compound & space group & system & method & result \\
\hline
Ga2NbSbO8 & Cm, No. 8 & on the lattice of Al2NbSbO8 & PBEsol & lowest optical phonon at the zone centre (negative if imaginary) 93.45 cm⁻¹; mean electronic relative permittivity 4.283; long-wavelength refractive index (mean over directions) 2.070 \\
PdCoOS & R3m & +1% biaxial strain in the (11-20) plane & LAK & volume 14.0 Å³ per atom \\